First-principles data

When cleavage fracture on a (10-10) plane decorated with Y_Ga substitutional defects in GaN (P6_3mc) (hexagonal wurtzite, yttrium sheet concentration 1.51 atoms per nm² or 1 for every 4 primitive 2D cells, uncharged cell, split between atomic planes spaced 1.84 Å, each surface exposing both Ga and N) is calculated with r2SCAN+rVV10 on r2SCAN geometries (remark: not checked against measurements), the change in work of separation per Y solute atom vs. the undoped crystal, without surface relaxation is -0.98 eV, the ideal cleavage strength (rigid separation, estimated at the opening where the r2SCAN stress peaks) is 36.1 GPa and the peak traction change Δσ_max/σ_max,0 relative to the pure crystal (estimated at the r²SCAN peak opening) is -6.5 %.